Simulation summary

Compound; System; Method; Cu-I distance (bond that the reaction breaks) [Å]; Cu-I Mayer bond order (bond that the reaction breaks); Al-C distance (bond that the reaction breaks) [Å]; Al-C Mayer bond order (bond that the reaction breaks); Cu-C distance (bond that the reaction forms) [Å]; Cu-C Mayer bond order (bond that the reaction forms)
an intermediate of the gas-phase ligand exchange CuI + Al(C2H5)3 → Cu(C2H5) + Al(C2H5)2I; singlet, with both the old and the new bonds; ωB97X-D3(BJ); 2.44; 0.81; 2.25; 0.44; 2.02; 0.65